With GGA-PBEsol, we obtain for SnSi5C6 (P3m1) (-3.6% biaxial strain in the (10-10) plane, other dimensions held) a ΔE vs. the undeformed cell of 51.82 meV per atom and an avg. in-plane stress (+ = tension) of -21.90 GPa.
With GGA-PBEsol, we obtain for B1 lanthanum phosphide (biaxially strained by -2.4% in the (001) plane) a lowest optical phonon frequency at Γ (imaginary shown as negative) of 126.7 cm^-1.